Zr3Co2Cu3 (P-62m) by LDA -> density of states within about 0.2 eV of the Fermi level 0.953 states/eV per atom
RbKTl2Cl4 (P2/m, No. 10), neutral chlorine self-interstitial (Cl_i), relative to the pure elements, supercell of 32 atoms by r2SCAN -> formation energy 0.82 eV
Ti4GaC2As (P-6m2, No. 187), titanium-site niobium (NbTi) (site 2 of 2), 1 out of 16 by SG4 -> density of states within about 0.4 eV of the Fermi level 0.467 states/eV per atom
SrAg2GaGe (I4mm), Pb substituting for Ag, 1 in 10 by PET-OMat-S (machine-learned potential) -> substitution energy 0.09 eV
FeRhCoGa (110) surface (F-43m, No. 216), 8.2 Å thick film by r2SCAN -> surface energy 2.10 J/m2
HfZrSe2Te2 (P-3m1, No. 164), selenium-site antimony (SbSe) (next to 3 Hf), 1 out of 16 by rVV10 -> density of states within about 0.4 eV of the Fermi level 0.255 states/eV per atom
MgB2S4 (I4/m, No. 87) by HISS -> theoretical band gap 3.62 eV
Ti2Mo2N3 (I4/mmm, No. 139) by r2SCAN -> lattice constant a 4.230 Å, lattice constant c 8.358 Å, density 7.321 g/cm³, mean distance to the nearest neighbour 2.091 Å, shortest distance between two atoms 2.089 Å
Y3PTe2 (P-3m1), (10-10) surface, 14.3 Å film by LDA (remark: doubtful: it includes the strain energy of another functional's geometry) -> surface energy 1.27 J/m2
NbCo (P63/mmc, No. 194) by PBEsol+SOC -> density of states within about 0.4 eV of the Fermi level 1.213 states/eV per atom
Ba3Fe3Si2TaO14 (P321), neutral Si vacancy, 46-atom cell by r2SCAN+rVV10 (remark: not the ground state) -> net spin moment of the cell 28 μB, largest spin moment on one atom 3.879 μB
Y3NiAl3 (P-1, No. 2), neutral nickel self-interstitial (Ni_i), supercell size: 28 atoms by PBEsol (remark: doubtful: it relaxed to a cell whose proportions differ from the given one's by over 8%) -> density of states within about 0.4 eV of the Fermi level 0.809 states/eV per atom
Ruddlesden-Popper barium orthostannate (I4/mmm, No. 139) by r2SCAN -> theoretical band gap 3.42 eV
AgCu3, (110) film, about 8 Å thick ({100} on the underlying cubic axes), with Pt for the outermost Ag by HSE06 -> theoretical band gap 0.00 eV
Hf4TaNb3N8 (Pm), neutral Ta-on-Nb antisite (site 3 of 3), 32-atom cell by r2SCAN -> mean outward shift of the defect site's first shell of neighbours -0.019 Å, largest shift of a host atom 0.021 Å
YbNi4Au (F-43m, No. 216), neutral ytterbium vacancy (VYb), relative to the pure elements, supercell of 24 atoms by mBEEF (remark: doubtful: it includes the strain energy of another functional's geometry) -> formation energy 3.71 eV